First-principles data

DFT (PBEsol) gives BaPdO3 [P63mc] (+2.4% uniaxial strain along [11-20], other dimensions held) a lowest optical phonon at the zone centre (negative if imaginary) of 57.20 cm⁻¹, a mean electronic relative permittivity of 5.604 and a long-wavelength refractive index (mean over directions) of 2.367.
DFT-LDA gives H6O2ICl [No. 160] (remark: doubtful: it relaxed to a cell whose proportions differ from the given one's by over 8%) an energy of formation of -1.11 eV per atom.